Simulation summary

When FeTiAsSe2 [P63/mmc] is calculated with r²SCAN+rVV10, the volume is 19.5 Å³ per atom.
We ran r²SCAN on CuNbO5Ti [P21] and found that its volume is 13.7 Å³ per atom.
We ran HSE06 on Cs2FeNiO4 [P2221] and found that its volume is 18.1 Å³ per atom.
When MoTe5Ti2V [I4mm] is calculated with r²SCAN+rVV10, the volume is 23.3 Å³ per atom.
When IrMo3Te5 [P-1] (without spin polarization) is calculated with r²SCAN+rVV10, the volume is 27.5 Å³ per atom.
We ran r²SCAN on CaNi3Se4 [P21/c] and found that its volume is 18.9 Å³ per atom.
When Fe3Ga2Mn6SiTi6 [P-3m1] is calculated with r²SCAN, the volume is 13.9 Å³ per atom.
We ran r²SCAN on InZr3N5 [P63/mmc] and found that its volume is 12.4 Å³ per atom.
When Cr2MnTe4V [P-1] is calculated with r²SCAN, the volume is 23.9 Å³ per atom.
When Al4Si3 [Pmma] is calculated with r²SCAN, the volume is 18.0 Å³ per atom.
When BiFMg2Se3 [P2/c] (without spin polarization) is calculated with r²SCAN+rVV10, the volume is 21.5 Å³ per atom.
We ran r²SCAN on AsCrO3ScSr2 [P4/nmm] and found that its volume is 16.7 Å³ per atom.
When BiMoO3 [Fd-3m] is calculated with r²SCAN+rVV10, the volume is 13.9 Å³ per atom.
We ran r²SCAN on N4WZr2 [P21] and found that its volume is 12.2 Å³ per atom.
When MgNPS2 [P21/c] is calculated with r²SCAN+rVV10, the volume is 17.5 Å³ per atom.
We ran r²SCAN+rVV10 on Te4WZr [Cm] and found that its volume is 28.4 Å³ per atom.